m-HfO2 (-111) slab in vacuum (P21/c, 6 cation layers), no surface passivation, Mg incorporated on Hf sites of the second cation layer from the top, 1 per 44 Å² cell along with 1 oxygen vacancy by PBEsol on r²SCAN+rVV10 geometries (remark: the same calculation in r2SCAN+rVV10 missed its lab check) → segregation energy from the film's middle (negative if favorable) -0.272 eV per Mg